DFT results

- GeS2 in the amorphous state, one Xe atom, at one cell's lowest site, centred 3.81 Å from the nearest atom of the undisturbed glass, closest contact Xe to S 3.88 Å, at rest: r²SCAN+rVV10 (remark: a learned potential made the glass) Bader charge of Xe 0.01 e, largest displacement of an atom of the glass 0.10 Å, strain energy of the glass 0.01 eV